Calculated properties

r2SCAN ΔSCF on HSE06 geometries gives a Zn atom (bonded to 4 O at 1.89 to 2.21 Å; 2.1 Å from the defect's centre; 0.3 Å into the amorphous InGaZn4O7 from the interface) at an O vacancy (charge +2; 0.1 Å into the amorphous Al2O3 from the interface) in a stack of a-Al₂O₃/a-InGaZn₄O₇ stack (remark: atoms' shifts narrowly missed their lab check; one small model of the interface; includes a wider rearrangement of the stack) a core-level Zn 2p binding-energy shift (relative to the same atom without the defect) of 1.28 eV. PBEsol on r2SCAN geometries gives Pd diffusion by exchange with a vacancy in Ti₂AlN (space group P6₃/mmc, #194) (replacing aluminum, with an aluminum-site vacancy as its partner) (remark: not checked against measurements) a solute-vacancy binding energy (positive if they attract) of -0.06 eV. RPBE on rescaled r2SCAN geometries (VASP) predicts that N interstitial at the (111) CTB in Ag (space group Fm-3m, #225) (remark: not checked against measurements) has a segregation energy (on the lowest site in the fault, negative if bound) of -0.082 eV. DFT (r2SCAN) predicts that Ta-doped cubic SrTiO₃ (Pm-3m) with 6.25% of the Ti sites substituted (1.0×10²¹ cm⁻³) (periodic neutral impurities, r2SCAN lattice of the undoped host, spin-orbit coupling neglected) (remark: the same calculation in HSE06 missed its lab check; forms that distort the whole host were lower) has a calculated change in the band gap (undoped host with as many electrons in jellium) of 0.088 eV, an optical effective mass (undoped host with as many electrons in jellium) of 0.740 m_e and a unscreened plasma energy (undoped host with as many electrons in jellium) of 1.40 eV. optB86b-vdW on r2SCAN geometries gives Ir diffusion by exchange with a vacancy in Ni₂Si (space group Pnma, #62) (at a Ni lattice site with a paired Ni vacancy, cell axes ordered b < a < c) (remark: the same calculation in r2SCAN missed its lab check) an activation energy of diffusion at a fixed vacancy concentration of 1.22 eV. DFT (r2SCAN) predicts that an In atom (bonded to 5 O; 3.04 Å from the defect) at interstitial H (charge +1; as a hydroxyl; nearest metals Ga at 2.3 Å, Ga at 2.6 Å, In at 2.8 Å, Zn at 2.9 Å and In at 3.0 Å) in a-InGaZnO₄ (cooling rate 3 K/ps) (remark: not checked against measurements; a learned potential made the glass; includes a lasting rearrangement of the glass; without the cell's charged background, about 0.2 eV higher per unit of positive charge; with the core hole its sign may differ) has an initial-state In 1s binding-energy shift (relative to its element's mean in the defect-free film) of -0.05 eV and an initial-state In 1s binding-energy shift (relative to the same atom without the defect) of 0.05 eV. DFT (PBEsol) gives a single Zr adatom on monolayer MoSe2 (remark: the same calculation in r2SCAN+rVV10 missed its lab check on barriers; a closer site of lower spin may have been missed; the adatom is metastable, as it's lower once it enters or rearranges the surface) a hopping diffusion barrier in the easiest direction of 0.673 eV. HSE06-D3(BJ)//r2SCAN+rVV10 predicts that the etch step CHF3(g) → CHF2 (on 1 O) + F (on 1 W) (CHF3 breaking its C-F bond) on bare monoclinic WO3(001) (1.08 nm² cell) (remark: not checked against measurements; a lower path may exist) has an activation barrier (from the adsorbed state) of 2.06 eV, a transition-state energy (relative to the separated reactants) of 1.68 eV, a reverse barrier of 1.74 eV and an overall barrier (largest rise from any state to a later one) of 2.06 eV. r2SCAN on r2SCAN+rVV10 geometries gives a t-ZrO₂ (101) slab in vacuum (P42/nmc, 6 cation layers) (1 Nb on Zr sites and 1 N on O sites per 45 Å² cell, second cation layer from the surface, unterminated, Miller indices referred to a 3.6 × 3.6 × 5.2 Å cell) (remark: the same calculation in r2SCAN+rVV10 missed its lab check) a segregation energy from the film's middle (negative if favorable) of -0.126 eV per Nb. RPBE ΔSCF on r2SCAN+rVV10 geometries predicts that a C atom (bonded to 3 H and C; one of 2 alike) of intact adsorbed SiH3(NEt2) on Ru(0001) fully covered with fcc-site H (adsorbate coverage of 0.99 per nm²) (remark: not checked against measurements; the hole is probably overscreened in this small cell) has a core-level C 1s binding-energy shift (relative to C bonded to 3 H and C in gaseous SiH3(NEt2), after adding the adsorbate-free surface's work function) of -0.74 eV. HISS predicts that V_O–S complex near the a-HfO₂/a-SiO₂ interface (in the amorphous HfO₂, 0.3 Å away from interface 1) (remark: one site in one model; a metastable level in HSE06; the glass itself may hold the carrier; includes a wider rearrangement of the stack; an unsure charge correction; the same calculation in HSE06 missed its lab check) has a transition level above valence band of amorphous HfO2 (+4/+3) of 0.83 eV. HSE06-D3(BJ)//r2SCAN+rVV10 gives the etch reaction SnO2(s) + 4 Htfac(g) → Sn(tfac)4(g) + 2 H2O(g) (tfac = trifluoroacetylacetonate) of SnO₂ bulk phase (space group P42/mnm) (remark: only r2SCAN+rVV10 has a lab check's verdict) an overall reaction energy per atom removed of 1.18 eV. DD-PBE0 on HSE06 geometries predicts that a complex of P on the Si site and a C-site vacancy in 3C-SiC (3C, charge state +2, S = 1/2, approx. C_3v symmetry) has a net spin on all the C atoms of 0.33 electrons, a net spin on all the P atoms of 0.33 electrons and a net spin on all the Si atoms of 0.34 electrons. ωB97M-V//ωB97X-D3(BJ) predicts that the ligand-exchange pathway from NbI₅ + SiCl₄ to NbClI₄ + SiCl₃I in the gas phase has a Eckart tunneling factor at the highest transition state (100 °C) of 1, a Eckart tunneling factor at the highest transition state (200 °C) of 1, a Eckart tunneling factor at the highest transition state (300 °C) of 1 and a Eckart tunneling factor at the highest transition state (400 °C) of 1. rev-vdW-DF2 on r2SCAN+rVV10 geometries gives the reaction Ge-S + HCl → Ge-Cl + H-S of one molecule with one Ge-S bond in GeS₂ with an amorphous structure (one site chosen for a low-lying TS, d(Ge–S) = 2.35 Å, ∠Ge–S–Ge = 83°, 2 S on the attacked Ge, 2 Ge on the leaving S) (remark: not checked against measurements; a learned potential made the glass) an energy of the molecule beside the bond before it reacts (relative to the free gas and the empty glass) of -0.14 eV. DFT (r2SCAN) predicts that Fe on the B site in BN (space group F-43m, #216) (spin magnetic moments of 4 and 5 μB in charge states +1 and 0, respectively, metastable in charge state +1) (remark: a lower electronic state was found; from an extrapolated curve; such barriers missed their lab check, and real ones can be far lower) has a classical capture barrier from the configuration-coordinate curves (hole capture at charge 0) of 0.00 eV. r2SCAN on HSE06 geometries predicts that Fe on the Mg site in MgO (space group Fm-3m, #225) (charge 0, spin 2, about C2h symmetry, nucleus: O with 5 Mg at 2.06 to 2.10 Å and 1 Fe at 2.15 Å, 2.15 Å from the atom with the most spin, mean of 4 alike) (remark: in a test radical the isotropic part was over 25% off the all-electron value) has an isotropic ¹⁷O hyperfine coupling a of -11.1 MHz and an axial ¹⁷O hyperfine coupling b (A∥ = a + 2b) of -2.03 MHz. rev-vdW-DF2 predicts that Zr(NEtMe)4 adsorbed on bare Al(111) (non-dissociative adsorption, θ = 0.69 nm⁻²) (remark: the same calculation in r2SCAN+rVV10 missed its lab check) has an adsorption energy (negative if bound) of -1.67 eV. DFT (r2SCAN) predicts that O interstitial in an amorphous Ga-Zn mixed oxide (Ga:Zn = 1:5 by moles of metal) (at a site where it rests at charge 0 as a peroxide ion, with O bonded to Ga at 1.93 Å, Zn at 2.03 Å, Zn at 2.18 Å, and O bonded to Zn at 2.07 Å, Ga at 2.25 Å) (remark: a learned potential made the glass; not checked against measurements, and a related check on crystals missed; a single hole may be bound too weakly; one site in one model; includes a lasting rearrangement of the glass) has a transition level above valence band (0/-1) of 0.00 eV and a transition level above valence band (-1/-2) of 0.43 eV. DFT (r2SCAN) predicts that an As vacancy near the interface of pseudomorphic In₀.₅Al₀.₅As on In₀.₅Ga₀.₅As(001) (3.7 Å from interface 1 on the In₀.₅Ga₀.₅As side, at a site with 2 Ga and 2 In nearest neighbours) (remark: one site in one model; shallow levels aren't counted) has a stable charge across the gap of In0.5Ga0.5As of 1 e. PBEsol ΔSCF on r2SCAN+rVV10 geometries gives a C atom (bonded to 3 H and N; one of 6 alike) of adsorbed HfCp(NMe2)3 (with a ligand detached from its metal) on clean AlN(10-10) (adsorbate coverage of 0.59 per nm²) (remark: not checked against measurements; partly dissociated, with a bond stretched by over 18%; at best metastable, as a reacted form is lower) a core-level C 1s binding-energy shift (relative to C bonded to 3 H and N in gaseous HfCp(NMe2)3) of 0.06 eV. LAK on r2SCAN geometries predicts that an O atom (bonded to 4 In; 3.41 Å from the defect) at interstitial H (charge -1; as a hydroxyl; nearest metals In at 2.6 Å, In at 2.8 Å, In at 2.8 Å, In at 2.8 Å and In at 2.8 Å) in a-InZnO (In:Zn = 5:1) (remark: such values missed their lab check; a learned potential made the glass; it may ionize in a larger cell; metals trap two of the electrons, and in HSE06 such forms are almost never as stable as charge +1; includes a lasting rearrangement of the glass) has a quadrupole coupling C_Q of ¹⁷O of 1.31 MHz. r2SCAN+rVV10 predicts that the band of the C-C stretch of CH3 bonded to C (mixed with the symmetric N-C stretch of CH2 bonded to C and N; rock of CH3 bonded to C; the higher in wavenumber of 2 such; 5 modes per cell) at the reacting site after the step O-H* + Hf(NEt2)4 → O-Hf(NEt2)3* + HNEt2 on α-cristobalite SiO₂(101) slab bearing 4.9 single silanols (≡Si-OH) per square nanometer of surface (A_cell = 1.6 nm²) (remark: such values missed their lab check in r2SCAN+rVV10; the product may have lower forms) has a harmonic wavenumber of the band's lowest mode of 1021 cm-1, a harmonic wavenumber of the band's highest mode of 1069 cm-1, a harmonic wavenumber (as seen by a field normal to the surface) of 1051 cm-1 and a harmonic wavenumber (as seen by a field parallel to the surface) of 1033 cm-1. G0W0@ωB97X-D3(BJ)//ωB97X-D3(BJ) predicts that gaseous [ZnCl2]2 (name: zinc dichloride dimer) has a binding energy of occupied level 1 (counted from the highest, with levels of like energy grouped) of 11.5 eV. r2SCAN+rVV10//rev-vdW-DF2 gives the reaction Ni(acac)2* + H* → Ni(acac)* + Hacac* on Al/Ni-terminated NiAl(110) precovered with 11.0 H per nm² (1.64 nm² cell, Hacac: acetylacetone (enol), acac: acetylacetonate) (remark: the same calculation in rev-vdW-DF2 missed its lab check on clean surfaces' barriers; a lower path, on which other bonds change too, may exist; only an estimate, as no saddle converged) an activation barrier from the separately adsorbed reactants of 1.20 eV. HSE06 on r2SCAN geometries gives an O atom (bonded to 2 In and 1 Zn; 3.53 Å from the defect) at an O vacancy holding two H (charge 0; as two H on metals; the missing O was bonded to 4 In; nearest metals In at 2.2 Å, In at 2.3 Å, In at 2.4 Å, In at 2.8 Å and Zn at 3.0 Å) in amorphous In-Ga-Zn oxide (In:Ga:Zn = 2:1:3) (remark: such values missed their lab check; a learned potential made the glass) a quadrupole coupling C_Q of ¹⁷O of 4.12 MHz. HSE06 on r2SCAN geometries predicts that an O atom (bonded to 2 In and 1 Ga at 1.86 to 2.10 Å) in amorphous In-Ga-Zn oxide (In:Ga:Zn = 3:2:1) (defect-free, quenched sample 5) (remark: such values missed their lab check; a learned potential made the glass) has a quadrupole coupling C_Q of ¹⁷O of 5.52 MHz. ωB97M-V//r2SCAN+rVV10 gives the reaction Hf(CF3COO)* + F* + CF3COOH(g) → Hf(CF3COO)2* + HF(g) at a top Hf atom (originally bonded to 6 F; already out on the surface, 6.3 Å from its lattice site) on surface-fluorinated monoclinic HfO₂(-111) (F coverage: 18.3 atoms/nm²) (for a reconstructed variant of the surface, lateral cell area 1.31 nm²) (remark: not checked against measurements; the surface has many rebuilt forms, and lower ones may exist; the surface is metastable, as it has a lower form) a reaction energy of the ligand's uptake of -0.49 eV. r2SCAN + T-matrix and Boltzmann transport predicts that P on the O site in baddeleyite-type HfO₂ (3-fold O site, q = +1, relaxed to an off-site P_i–V_O-like geometry, no phonon–carrier scattering, defect density 1e20 cm⁻³, isotropic average) (remark: this method missed its lab check on dopants that give free carriers; the defect's scattering is probably a little low; the host's anharmonic force constants fit less well than usual) has a reduction of the lattice thermal conductivity at 300 K of 23 % and an added thermal resistivity at 300 K of 22 m K/kW. transition-state theory on PBEsol with r2SCAN+rVV10's prefactor predicts that a single Fe adatom at a close-packed step of Cu(100) (remark: the same calculation in r2SCAN+rVV10 missed its lab check on barriers) has a rate per path of descending the step by a hop (25 °C) of 8.9e-07 s⁻¹, a rate per path of descending the step by a hop (100 °C) of 0.0052 s⁻¹, a rate per path of descending the step by a hop (250 °C) of 100 s⁻¹ and a rate per path of descending the step by a hop (400 °C) of 24000 s⁻¹. DFT (r2SCAN) gives Sb at the coincidence interface of Mo(110) with Ti-terminated TiN(111) (one solute atom per 0.98 nm², matched at 14:13 surface cells, rotated by 0.8°, TiN strained by 0.2% and -2.7%) (remark: not checked against measurements; an idealized interface, with no sites tried inside the TiN) a free-surface segregation energy from a substitutional site in bulk Mo (negative if bound) (solute on the Mo fracture surface) of -2.78 eV. rev-vdW-DF2 on r2SCAN+rVV10 geometries predicts that single Sc atom on suspended single-layer 1T-HfS₂ with one V_S in the top face (remark: not checked against measurements; may not be converged) has a barrier to pass through the sheet from where it lands (from above) of 2.08 eV and a barrier to pass through the sheet from where it lands (from below) of 2.17 eV.